Computed values

With SCAN+rVV10, we obtain for a slab model of the (100) surface of AgMgSr (thickness t ≈ 9 Å (ordered-cell indices), Hg substitution at the outermost Ag sites) an electron work function of 3.15 eV. Calculations on RaCoN3 (C2/m) with PET-MAD-S 1.6 (machine-learned potential) yield a VRH shear modulus G of 13.15 GPa, an aggregate Young's modulus Y (VRH) of 36.33 GPa, a VRH Poisson's ratio of 0.381, an isotropic aggregate V$_P$ of 3.483 km/s, a S-wave velocity of the polycrystalline material of 1.527 km/s and a Debye temperature from elastic constants of 191.5 K. With r²SCAN, we obtain for a neutral Be antisite on the As site (BeAs) (8-fold site) in tetragonal Be$_4$RbAs$_3$ (P4/mmm, no. 123) (simulation box of 64 atoms) a calculated maximum bandgap in the neighbourhood of the Fermi energy of 0.620 eV and a calculated HOMO-LUMO energy gap ΔE$_{HL}$ of 0.000 eV. Calculations on O replacing N (ON) (5-fold site) in orthorhombic K$_2$BC$_3$N$_3$ (Fdd2, no. 43) (sublattice concentration 1/12) with r2SCAN+D3(BJ)-ATM yield a calculated HOMO-LUMO energy gap ΔE$_{HL}$ of 1.480 eV. With r²SCAN, we obtain for a neutral Sr vacancy (VSr) in cubic SnInSr$_2$ (Fm$\bar{3}$m, no. 225) (simulation box of 32 atoms) a density of electronic states g(E) within roughly 0.4 eV on either side of the Fermi level of 0.563 states/eV per atom. Calculations on orthorhombic ordered Hg$_{0.2}$Zn$_{0.8}$S$_{0.2}$Te$_{0.8}$(100) surface (Imm2, no. 44) (film 8.5 angstroms in thickness) with r²SCAN yield an EA of 3.65 eV. Calculations on rhombohedral ordered Rb$_2$Se$_{0.5}$Te$_{0.5}$(11$\bar{2}$0) surface (R$\bar{3}$m, no. 166) (film 8.7 angstroms in thickness) with r²SCAN yield an EA of 1.66 eV. With vdW-DF-cx, we obtain for Pd2InGa (P4/mmm) a density of electronic states g(E) within roughly 0.2 eV on either side of the Fermi level of 0.385 states/eV per atom and a mean Fermi speed of 7.741 10⁵ m/s. Calculations on triclinic Ga$_4$InBP$_6$ (P1, no. 1) with PBEsol yield a calculated maximum bandgap in the neighbourhood of the Fermi energy of 0.537 eV and a calculated HOMO-LUMO energy gap ΔE$_{HL}$ of 0.537 eV. Calculations on the (11$\bar{2}$0) facet of rhombohedral potassium hexafluoroplatinate(V) (R$\bar{3}$m, no. 166) (film 11.4 angstroms in thickness) with r²SCAN yield an average nearest-neighbor distance of 2.004 Å, a slab thickness between the outermost nuclei of 10.24 Å and a minimum nearest-neighbour distance of 1.887 Å. Calculations on hexagonal Co$_5$Ir(10$\bar{1}$0) surface (P$\bar{6}$2m, no. 189) (film 7.5 angstroms in thickness) with PBEsol+DMFT yield a maximum PM-phase persistent d-shell moment of 1.413 Bohr magnetons, a largest instantaneous d-shell moment m$_{inst}$ of 1.830 Bohr magnetons and a m*/m$_{band}$ of 2.912. With r2SCAN+D4, we obtain for the (100) surface of Fr4OCl2 (I4/mmm) (11.6 Å film) an ionization potential of 2.07 eV. With HSE03, we obtain for rhombohedral NiCo$_3$ (R$\bar{3}$m, no. 166) a density of electronic states g(E) within roughly 0.2 eV on either side of the Fermi level of 0.478 states/eV per atom, a spin polarization around the Fermi energy of -56.22 % and a largest local magnetic moment (spin contribution) of 2.092 Bohr magnetons. With r2SCAN+SOC, we obtain for a neutral Hf antisite on the Zr site (HfZr) (next to 6 Bi, 2 Hf and 2 Zr) in orthorhombic ordered Hf$_{0.25}$Zr$_{0.75}$Bi (Pmmn, no. 59) (simulation box of 32 atoms) a density of electronic states g(E) within roughly 0.4 eV on either side of the Fermi level of 0.566 states/eV per atom. With HSE06, we obtain for tetragonal Ga$_2$Co$_3$V(101) surface (P4/mmm, no. 123) (film 10.4 angstroms in thickness) an electron work function of 3.92 eV. Calculations on trigonal V$_7$Ti$_5$(10$\bar{1}$0) surface (P$\bar{3}$m1, no. 164) (film 8.6 angstroms in thickness) with HSE12s yield an electron work function of 4.00 eV. With HSE06, we obtain for the (10-10) surface of Fe3Co2Pt (P-3m1) (14.0 Å film) a density of electronic states g(E) within roughly 0.2 eV on either side of the Fermi level of 0.257 states/eV per atom and a spin polarization around the Fermi energy of 6.56 %. Calculations on monoclinic SnPd$_5$(110) surface (C2/m, no. 12) (film 10.8 angstroms in thickness) with HSE06 yield a calculated energy gap of 0.00 eV. With HSE06, we obtain for orthorhombic ZnNi$_2$Ca$_2$(100) surface (Immm, no. 71) (film 8.2 angstroms in thickness) a density of electronic states g(E) within roughly 0.2 eV on either side of the Fermi level of 0.427 states/eV per atom. Calculations on Re replacing Nb (ReNb) in A15 niobium-germanium (Pm$\bar{3}$n, no. 223) (sublattice concentration 1/24) with SCAN+rVV10 yield a density of electronic states g(E) within roughly 0.4 eV on either side of the Fermi level of 0.944 states/eV per atom. Calculations on the (001) surface of Au5Ag6Cu (Immm) (12.0 Å film) with PBEsol yield a density of electronic states g(E) within roughly 0.2 eV on either side of the Fermi level of 0.301 states/eV per atom. With PBEsol, we obtain for tetragonal Ni$_2$YSb$_2$(100) surface (P4/nmm, no. 129) (film 6.5 angstroms in thickness) an electron work function of 4.20 eV. Calculations on rhombohedral Ni$_2$PdSi$_4$(10$\bar{1}$1) surface (R$\bar{3}$m, no. 166) (film 12.6 angstroms in thickness) with vdW-DF-cx (remark: doubtful: it includes the strain energy of another functional's geometry) yield a specific surface energy of 1.81 J/m2. Calculations on orthorhombic BiNa$_2$Rb(100) surface (Pmmn, no. 59) (film 10.9 angstroms in thickness) with PET-OMat-S (machine-learned potential) yield a specific surface energy of 0.26 J/m2.